Computed values

According to mTASK, Ag₂ZnGeSe₃Te (space group Ama2) has a density of states within about 0.4 eV of the Fermi energy of 0.297 states/eV per atom.
At the hybrid DFT (HSE06) level, W5MoN6 (space group P3m1) shows a density of states within about 0.4 eV of the Fermi energy of 0.544 states/eV per atom.
At the HSEsol+SOC level, La₄FeCuCo₂Ge₈ (space group Cm) (at 7.5 gigapascals) shows a density of states within about 0.4 eV of the Fermi energy of 0.306 states/eV per atom.
At the DFT (r2SCAN) level, Al₄NP₂Sb (space group Pm) (Pm ordered phase, 46% dissimilar pairs) shows a density of states within about 0.4 eV of the Fermi energy of 0.129 states/eV per atom.
At the BEEF-vdW level, Pt₅NiAs (space group P4/mmm) shows a density of states within about 0.4 eV of the Fermi energy of 1.070 states/eV per atom and a largest local magnetic moment (spin contribution) of 0.871 μB.
According to hybrid DFT (HSE06), CaPdGa (space group P2₁/c) ((100)-plane biaxial strain: +2%) has a density of states within about 0.4 eV of the Fermi energy of 0.306 states/eV per atom.
At the DFT (LDA) level, TlInZn₂Bi₂ (space group Cm) shows a density of states within about 0.4 eV of the Fermi energy of 0.411 states/eV per atom.
At the DFT (r2SCAN) level, TiVRh (space group P2/c) ((001)-plane biaxial strain: -1.5%) shows a density of states within about 0.4 eV of the Fermi energy of 0.956 states/eV per atom, a total energy per atom referenced to zero strain of 5.660 meV/atom and a mean in-plane normal stress in the tension-positive convention of -4.240 GPa.
At the DFT-PBEsol level, Ta₇Co₆ μ phase (at 3 gigapascals) shows a density of states within about 0.4 eV of the Fermi energy of 1.016 states/eV per atom.
At the DFT (r2SCAN) level, Cr₂B (dichromium boride) (space group Fddd) (uniaxial [100] strain of +4.5%, laterally clamped) (remark: doubtful: the average over energy may be far from the value at the Fermi level itself, and can even change the other way) shows a density of states within about 0.4 eV of the Fermi energy of 0.781 states/eV per atom.
At the optB88-vdW level, Ti₆NbAl₅ (space group Cmmm) ((010)-plane biaxial strain: +2.4%) shows a density of states within about 0.4 eV of the Fermi energy of 0.924 states/eV per atom.
At the DFT (r2SCAN) level, Pd5S5O3 (space group Cm) (on the lattice of Ni5S5O3) shows a density of states within about 0.4 eV of the Fermi energy of 0.361 states/eV per atom.